Simulation summary

HSE06 on r2SCAN geometries run on non-crystalline Ga-Zn oxide of metal composition Ga:Zn = 1:1, Ga atom (bonded to 4 O; 3.80 Å from the defect) at interstitial H (charge +1; as a hydroxyl; nearest metals Zn at 2.3 Å, Zn at 2.4 Å, Zn at 2.4 Å, Zn at 2.6 Å and Ga at 3.6 Å) (remark: such values missed their lab check; a learned potential made the glass; the sign means little, as η is near 1) finished: quadrupole coupling C_Q of ⁷¹Ga = 13.5 MHz
HSE06 on r2SCAN geometries run on non-crystalline Ga-Zn oxide of metal composition Ga:Zn = 5:1, Ga atom (neighbours O at 1.78, 1.84, 1.88 and 2.09 Å; nearest metal Ga at 3.11 Å; 1.68 Å from the defect) at an O vacancy (charge +2; the missing O was bonded to 3 Ga; nearest metals Ga at 1.7 Å, Ga at 2.4 Å, Ga at 2.7 Å, Ga at 2.9 Å and Ga at 3.2 Å) (remark: such values missed their lab check; a learned potential made the glass) finished: quadrupole coupling C_Q of ⁷¹Ga = 33.5 MHz, field-gradient asymmetry η = 0.55